First-principles data

According to rev-vdW-DF2//r2SCAN+rVV10, a neutral Ca atom on Ga's site in bare GaN(11-20) (1.14 nm² cell) (remark: r2SCAN+rVV10 missed its lab check) has a segregation energy E(atomic layer 2) − E(atomic layer 5) of -0.40 eV, a total-energy difference E3 − E5 for segregation from the fifth to the third atomic layer of -0.25 eV and an E_seg(5→4) (negative = favourable) of 0.00 eV.